Simulation summary

## V3O4F2 (C2/m, no. 12)
r²SCAN+U results
b-axis hole mass m_h,b: 1.0 mₑ
m_h* (5° from c): 4.7 mₑ
effective mass of holes at 5° to the bc-plane normal: 17 mₑ

## C8H20N2O2S (C2/c, no. 15)
r²SCAN+rVV10 results
b-axis hole mass m_h,b: 28 mₑ
m_h* (∥ a): 42 mₑ

## NpO2Br2 (I4/mmm, no. 139)
r²SCAN+rVV10 results
hole effective mass in the ab plane: 1.5 mₑ
hole mass parallel to the c-axis: 1.7 mₑ

## KCeNiS3 (Cmcm)
r²SCAN results
m_h* (∥ a): 1.8 mₑ
hole mass parallel to the c-axis: 9.0 mₑ

## Co6OF11 (Amm2)
r²SCAN+U results
hole mass parallel to the c-axis: 17 mₑ
b-axis hole mass m_h,b: 20 mₑ
m_h* (∥ a): 25 mₑ

## SrV(BO3)2 (P-1, no. 2)
r²SCAN+U results
hole mass m_h at 14 degrees from [110]: 5.3 mₑ
hole mass m_h at 10 degrees from [011]: 6.7 mₑ
hole mass m_h at 22 degrees from [101]: 28 mₑ

## C11H12ClN3S2 (P-1, no. 2)
r²SCAN+rVV10 results
hole mass m_h at 9 degrees from [1−1−1]: 1.0 mₑ
hole mass m_h at 24 degrees from [11−1]: 7.6 mₑ
hole mass m_h at 10 degrees from [1−11]: 27 mₑ

## K3LaTb2Se6 (C2/m, no. 12)
r²SCAN+rVV10 results
m_h* (∥ a): 0.60 mₑ
b-axis hole mass m_h,b: 0.61 mₑ
hole effective mass m_h* normal to the (001) plane: 3.0 mₑ

## V(CO3)2 (C2/c, no. 15)
r²SCAN+U results
b-axis hole mass m_h,b: 1.8 mₑ
m_h* (∥ a): 2.4 mₑ
hole effective mass m_h* normal to the (001) plane: 28 mₑ

## CuFeAsO6 (C2/c, no. 15)
r²SCAN+U results
hole mass m_h at 10 degrees from [10−1]: 1.7 mₑ
b-axis hole mass m_h,b: 2.0 mₑ
hole mass m_h at 23 degrees from [101]: 6.1 mₑ

## Zn4MnS5 (P3m1, no. 156)
r²SCAN results
hole effective mass in the ab plane: 1.0 mₑ

## ordered YGa1.5Al1.5B4O12 (P1, no. 1)
r²SCAN results
m_h* (15° from a): 5.8 mₑ
hole effective mass m_h* at 27° from the b* axis: 9.1 mₑ
hole mass m_h at 10 degrees from [11−1]: 25 mₑ

## BaGa2Te4 (P4/nbm)
r²SCAN+rVV10 results
hole effective mass in the ab plane: 0.82 mₑ
hole mass parallel to the c-axis: 0.62 mₑ

## BaSrMgS3 (Pnma, no. 62)
r²SCAN+rVV10 results
hole mass parallel to the c-axis: 0.80 mₑ
m_h* (∥ a): 1.7 mₑ
b-axis hole mass m_h,b: 6.2 mₑ

## NaCrP2O7 (P21/c)
r²SCAN+U results
m_h* along [101]: 3.7 mₑ
hole mass m_h at 16 degrees from [10−1]: 46 mₑ

## BeZnGe2As4 (I-4)
r²SCAN results
hole effective mass in the ab plane: 0.33 mₑ
hole mass parallel to the c-axis: 0.35 mₑ